First-principles data

## cubic Cs2NaAlF6
PBEsol results
lowest ω_opt(Γ) (< 0 if imaginary): 81.95 cm-1

## TiTaAgAl (space group Pmmm)
PET-MAD-S 1.6 (machine-learned potential) results
lowest ω_opt(Γ) (< 0 if imaginary): 120.9 cm-1

## ordered Sn0.4Si0.6 (space group Imm2), at 3 gigapascals
r2SCAN results
lowest ω_opt(Γ) (< 0 if imaginary): 39.20 cm-1

## AgAl4Si (space group I41/amd)
SevenNet-0 (machine-learned potential) results
lowest ω_opt(Γ) (< 0 if imaginary): 42.46 cm-1

## ZnHfO3 (space group R3c), -0.75% uniaxial strain parallel to [1-100]
r2SCAN results
lowest ω_opt(Γ) (< 0 if imaginary): 81.96 cm-1
mean electronic dielectric constant ε∞: 4.380
long-wavelength index of refraction (isotropic average): 2.093

## Ti3Zn2Si (space group P4/mmm)
PBEsol results
lowest ω_opt(Γ) (< 0 if imaginary): 108.4 cm-1

## InAlPAs (space group Pmm2), +2% biaxial strain in the (001) plane
r2SCAN results
lowest ω_opt(Γ) (< 0 if imaginary): 88.27 cm-1
orientation-averaged phonon thermal conductivity at 300 K: 29.64 W/m-K
average κL at 300 K (isotopically pure): 29.73 W/m-K

## ZnTiO3 (space group Cmc21)
SevenNet-0+D3(BJ) (machine-learned potential) results
lowest ω_opt(Γ) (< 0 if imaginary): 44.34 cm-1

## AuNi3 (space group Pm-3m)
EAM (force field) results
lowest ω_opt(Γ) (< 0 if imaginary): 132.6 cm-1

## GaBrI2 (space group Cm)
HSE06+D3 results
lowest ω_opt(Γ) (< 0 if imaginary): 27.30 cm-1

## Sn3S5Se (space group P31m), +0.75% biaxial strain in the (0001) plane
HSE06+D3(BJ) results
lowest ω_opt(Γ) (< 0 if imaginary): 68.40 cm-1

## ordered Ba0.25Sr0.75O (space group Pm-3m), biaxially strained by +1% in the (001) plane
r2SCAN results
lowest ω_opt(Γ) (< 0 if imaginary): 79.50 cm-1

## RuCuGaAl (space group F-43m)
HSE06 results
lowest ω_opt(Γ) (< 0 if imaginary): 138.9 cm-1

## HgTe (space group F-43m), -4.5% biaxial strain in the (001) plane
BEEF-vdW results
lowest ω_opt(Γ) (< 0 if imaginary): 94.00 cm-1

## Ti4Fe (space group I4/m), biaxially strained by +1.6% in the (001) plane
EAM (force field) results
lowest ω_opt(Γ) (< 0 if imaginary): 138.1 cm-1

## Li2CdGeBr6 (space group R3)
r2SCAN results
lowest ω_opt(Γ) (< 0 if imaginary): 54.08 cm-1
mean electronic dielectric constant ε∞: 4.427
long-wavelength index of refraction (isotropic average): 2.104
birefringence (ne − no): 0.017

## TiLi2 (space group P6/mmm)
BEEF-vdW results
lowest ω_opt(Γ) (< 0 if imaginary): 230.8 cm-1

## In2TeSe (space group Cm), +1% uniaxial strain along [010]
HSE06+D3 results
lowest ω_opt(Γ) (< 0 if imaginary): 61.00 cm-1

## Mo4W5 (space group P-3m1), on the lattice of Ta4W5
r2SCAN results
lowest ω_opt(Γ) (< 0 if imaginary): 112.0 cm-1

## Sr2Ag2PAs (space group P-6m2), at 3 GPa
HSE06 results
lowest ω_opt(Γ) (< 0 if imaginary): 63.71 cm-1

## Sc2HfIr2 (space group P-3m1)
HSE12s results
lowest ω_opt(Γ) (< 0 if imaginary): 125.2 cm-1

## MgRhZn (space group P-62m)
PET-MAD-S 1.6 (machine-learned potential) results
lowest ω_opt(Γ) (< 0 if imaginary): 72.30 cm-1

## scheelite-type SrMoO4 (space group I41/a), +4.5% biaxial strain in the (100) plane, other dimensions held
PBEsol results
lowest ω_opt(Γ) (< 0 if imaginary): 86.61 cm-1
mean electronic dielectric constant ε∞: 3.510
long-wavelength index of refraction (isotropic average): 1.873
lab value: unstrained SrMoO4 (I41/a): refractive index 1.91 (at 589 nm)

## CuC2NH2Br (space group P-1)
HSE06+D3(BJ) results
lowest ω_opt(Γ) (< 0 if imaginary): 46.20 cm-1